First-principles data

In experiments on Ti2O3 (R-3c), the linear thermal expansion coefficient is -5.8 10⁻⁶/K (along a, 283 to 333 K) and the linear thermal expansion coefficient is 26 10⁻⁶/K (along c, 283 to 333 K). In experiments on Ti2O3 (α-Al2O3 type (trigonal), R-3c), the Grüneisen parameter is 1.134 (single crystal, 296 K, from Hill average bulk modulus, ultrasonic pulse). Th2S3-type Ti2O3 in Pnma was studied in a learned potential, quasi-harmonic to first order, on a structure that the potential relaxed and DFT didn't, where its orientationally averaged coefficient of linear thermal expansion α at 300 K from a machine-learned interatomic potential equals 6.7 ×10⁻⁶ K⁻¹, its average linear CTE (300–1000 K, MLIP) equals 8.4 ×10⁻⁶ K⁻¹, its MLIP-predicted mode-averaged Gruneisen parameter at T = 300 K equals 1.55, its (∂P/∂T)_V at 300 K from a machine-learned interatomic potential equals 5.05 MPa/K, its lattice thermal expansion coefficient (1/a)(da/dT) at 300 K with an ML potential equals 7.7 ×10⁻⁶ K⁻¹ and its MLIP-predicted axial thermal expansion coefficient α_b at 300 K equals 7.1 ×10⁻⁶ K⁻¹. Within a learned potential, quasi-harmonic to first order, on a structure that the potential relaxed and DFT didn't, LaPd3 in Pm-3m is found to have an orientationally averaged coefficient of linear thermal expansion α at 300 K from a machine-learned interatomic potential of 13.1 ×10⁻⁶ K⁻¹, an average linear CTE (300–1000 K, MLIP) of 13.4 ×10⁻⁶ K⁻¹, a MLIP-predicted mode-averaged Gruneisen parameter at T = 300 K of 2.19, a (∂P/∂T)_V at 300 K from a machine-learned interatomic potential of 4.88 MPa/K, a lattice thermal expansion coefficient (1/a)(da/dT) at 300 K with an ML potential of 13.1 ×10⁻⁶ K⁻¹ and a MLIP-predicted axial thermal expansion coefficient α_b at 300 K of 13.1 ×10⁻⁶ K⁻¹.